compound; symmetry; case; method; remark; result
(0001) lonsdaleite-type tin surface; -; 7.7 Å slab, dangling bonds saturated with H; DFT (LDA); -; near-Fermi-level density of states (DOS, window half-width ≈ 0.2 eV) 0.029 states/eV per atom
Al4BP5; Cm; -; vdW-DF-C09; -; volume per atom 18.8 Å3/atom
TiZrN2; P4/mmm; -; DFT-PBEsol; doubtful: it includes the strain energy of another functional's geometry; formation energy -2.10 eV per atom
InSc2N3; Immm; -; DFT-HSE06; -; "calculated max. energy gap near EF 2.256 eV; calculated energy separation between the highest filled and lowest empty states 2.256 eV"